[DFT-PBEsol] Cu2AlInSeSTe2 (P1): mean electron effective mass = 0.07 m_e